First-principles data

Formula & Space group & System & Functional & Result \\
\hline
BeCdSn2P4 (beryllium cadmium tin phosphide) & I-4 & (101) face, a half layer of Cd termination above P & r2SCAN meta-GGA & γ_avg 0.92 J/m²; mean tensile surface stress averaged over in-plane directions 1.2 N/m \\
Zr5CoSb3 & P63/mcm & (0001) surface, ending in Zr3Sb3 over Zr2Co and, on the other side, ending in Zr2Co over Zr3Sb3 & r2SCAN meta-GGA & γ_avg 1.35 J/m²; mean tensile surface stress averaged over in-plane directions 1.5 N/m \\
Cu3Co(PO4)4 & Pm & (10-1) surface, ending in O over 2 O and, on the other side, ending in 3 O over Cu & r2SCAN meta-GGA & γ_avg 0.37 J/m²; mean tensile surface stress averaged over in-plane directions 0.3 N/m \\
MgIn2TiO6 (magnesium indium titanium oxide) & R3 & (11-20) face, O termination above O and O and, on the other side, 2 O termination above O & r2SCAN meta-GGA & γ_avg 1.36 J/m²; occupied surface-state energy relative to the VBM 0.46 eV; depth of empty surface states below the conduction band minimum 0.32 eV; mean tensile surface stress averaged over in-plane directions 1.7 N/m \\
EuPd2P2 (europium palladium phosphide) & I4/mmm & (001) face, P termination above Eu and, on the other side, 2 Pd termination above P & r2SCAN meta-GGA & γ_avg 1.01 J/m²; mean tensile surface stress averaged over in-plane directions 1.0 N/m \\
Cu2ZnSiTe2Se2 & C2 & (110) face, a half layer of Zn termination above Te and, on the other side, a half layer of Zn termination above Se & r2SCAN meta-GGA & γ_avg 0.42 J/m²; mean tensile surface stress averaged over in-plane directions 0.2 N/m \\
Hf4Al11Si (hafnium aluminum silicide) & Pmmm & (001) face, Al termination above Hf and, on the other side, 2 Al termination above HfAl & r2SCAN meta-GGA & γ_avg 1.65 J/m²; mean tensile surface stress averaged over in-plane directions 0.5 N/m \\
intermetallic SrNi2Al9 & P6/mmm & (11-20) face, 2 Al termination above 2 Al and SrNi2Al3 and, on the other side, 2 Al termination above SrNi2Al3 & r2SCAN meta-GGA & γ_avg 1.23 J/m²; mean tensile surface stress averaged over in-plane directions 1.6 N/m \\
Ca2InGaN2 & P4mm & (001) surface, ending in Ca over N and In and, on the other side, ending in Ca over N and Ga & r2SCAN meta-GGA & γ_avg 0.96 J/m²; mean tensile surface stress averaged over in-plane directions 2.5 N/m \\
Fe6GaSi (iron gallium silicide) & P4/mmm & (101) face, 2 Fe termination above 2 Fe and GaSi and, on the other side, 2 Fe termination above GaSi & r2SCAN meta-GGA & γ_avg 2.32 J/m²; mean tensile surface stress averaged over in-plane directions 1.2 N/m \\
tetragonal La4310 & - & (103) face, NiO termination above O and, on the other side, O termination above NiO & r2SCAN meta-GGA & γ_avg 1.36 J/m²; mean tensile surface stress averaged over in-plane directions 0.9 N/m \\
GdBiO4 & P21/c & (10-1) surface, ending in half a plane of O over 2 O, half a plane of O and Bi & r2SCAN meta-GGA & γ_avg 1.06 J/m²; occupied surface-state energy relative to the VBM 0.78 eV; mean tensile surface stress averaged over in-plane directions -0.9 N/m \\